{"compound": "solid Al2Ni(acac)4(OiPr)4", "system": "molecular crystal, space group Ccce, 2 formula units per primitive cell", "method": "rev-vdW-DF2", "mean bond length ⟨d(Al–O)⟩ [Å]": 1.897, "mean bond length ⟨d(Ni–O)⟩ [Å]": 1.941, "shortest intermolecular d(H···H) [Å]": 2.14, "shortest intermolecular d(C···C) [Å]": 3.36, "shortest C···H contact between neighbouring molecules [Å]": 2.81}